Computed values

We ran N12 on In3Al4P2As5 in Cm and found that its calculated bandgap energy is 1.28 eV.
We ran EAM (force field) on AlCu$_5$Ni$_6$ in Immm and found that its V/N is 11.6 Å³ per atom.
When Sn substituting for Si (next to 10 Mo) in WMo9Ge4Si2 in P1 (1 in 4) is calculated with optB88-vdW, the DOS near E$_F$ (about ±0.4 eV) is 0.649 states/eV per atom.
We ran DFT (r2SCAN) on Cu$_2$HgS$_2$Se$_2$Sn in Fmm2 and found that its formation energy is -0.36 eV/atom.
When Ge substituting for As in Bi3AsS3 in P21/m (1 in 4) is calculated with TPSS, the calculated maximum gap around the Fermi energy is 0.483 eV and the calculated E$_{gap}$ (HOMO-LUMO) is 0.000 eV.
When InPd$_3$(10-10) in P6$_3$/mmc (d$_{slab}$ = 9.8 Å) is calculated with r2SCAN+SOC, the calculated bandgap energy is 0.00 eV.
We ran DFT (r2SCAN) on the (10-10) surface of Zr2Ga in P63/mmc (4.2 Å film) and found that its ⟨d$_{NN}$⟩ is 2.768 Å, its geometric slab thickness excluding atomic radii is 2.924 Å and its smallest interatomic separation is 2.687 Å.
We ran DFT (r2SCAN) on the (010) surface of YMoN3 in P21/m (5.4 Å film) and found that its surface energy σ is 1.40 J/m^2.
When a neutral vacant Rh site in Ga$_2$RhRu in P4/mmm (32-atom cell, chemical potentials of the pure elements) is calculated with DFT-PBEsol, the defect formation energy is 1.53 eV.
We ran DFT-PBEsol on Mo$_3$V(010) in Immm (d$_{slab}$ = 10.9 Å) and found that its work function is 4.66 eV.
When a neutral Pt vacancy (next to 6 Hf, 2 Pt and 4 Si) in HfPtSi in P21/m (36-atom cell) is calculated with r2SCAN+SOC, the DOS near E$_F$ (about ±0.4 eV) is 0.291 states/eV per atom.
When neutral interstitial H in AgSn$_5$Sr$_2$ in I4mm (supercell size: 32 atoms) is calculated with DFT-PBEsol, the DOS near E$_F$ (about ±0.4 eV) is 0.409 states/eV per atom.
When In on the Ga site (3-fold site) in FeGa$_3$ (iron trigallide) in P4$_2$/mnm (sublattice concentration 1/24) is calculated with DFT-PBEsol, the calculated maximum gap around the Fermi energy is 0.344 eV and the calculated E$_{gap}$ (HOMO-LUMO) is 0.344 eV.
When GeLa$_4$Mg$_3$(110) in P4/mmm (d$_{slab}$ = 5.6 Å) is calculated with DFT (r2SCAN), the ⟨d$_{NN}$⟩ is 3.181 Å, the geometric slab thickness excluding atomic radii is 3.773 Å and the smallest interatomic separation is 3.063 Å.
When Ga$_4$Mg$_2$Zn$_3$(110) in Fmmm (d$_{slab}$ = 8.8 Å) is calculated with DFT (r2SCAN) (remark: doubtful: the cells may differ in a second way, such as a distortion that only some of them made, so their differences needn't come from the stated change), the work function is 4.00 eV.
We ran DFT-PBEsol on a neutral vacant Pd site (12-fold site) in As$_2$CaLaPd$_5$ in P4/mmm (supercell size: 36 atoms) and found that its DOS near E$_F$ (about ±0.4 eV) is 0.371 states/eV per atom.
When MoSnTi(110) in I4/mmm (d$_{slab}$ = 8.9 Å) is calculated with r2SCAN+D3(BJ), the work function is 4.49 eV.
We ran DFT-PBEsol on the (010) surface of Cs2NiPo2 in Immm (4.2 Å film) and found that its work function is 3.35 eV.
When AgBiSr(110) in F-43m (d$_{slab}$ = 12.5 Å) is calculated with DFT (LDA) (remark: doubtful: it includes the strain energy of another functional's geometry), the surface energy σ is 0.73 J/m^2.
We ran DFT (r2SCAN) on CrFe$_2$Mo$_3$ in Amm2 (remark: doubtful: the cell and its end members may not have kept one structure) and found that its energy of mixing ΔE$_{mix}$ (reference states: Cr$_2$Fe and Mo$_2$Fe, both in space group Fmmm) is -159.5 meV per atom.
When BCaN$_3$Sr$_2$(110) in P4/mmm (d$_{slab}$ = 13.0 Å) is calculated with DFT (LDA) (remark: doubtful: it includes the strain energy of another functional's geometry), the surface energy σ is 0.63 J/m^2.
We ran hybrid DFT (HSE06) on CrF$_5$Mn in C2/c and found that its calculated maximum gap around the Fermi energy is 3.852 eV, its calculated E$_{gap}$ (HOMO-LUMO) is 3.852 eV and its maximum local spin moment is 4.399 μB.
We ran hybrid DFT (HSE06) on Al$_3$PtRhRu(010) in Amm2 (d$_{slab}$ = 6.2 Å) (remark: doubtful) and found that its work function is 4.78 eV.
When AgIn$_5$(010) in Cmmm (d$_{slab}$ = 6.5 Å) is calculated with DFT-PBEsol (remark: doubtful), the work function is 4.27 eV.